Simulation summary

strontium tellurate [P2₁/c]; r2SCAN+rVV10; density: 5.14 g/cm³; energy above competing phases: -92 meV/atom; cohesive energy: 4.65 eV/atom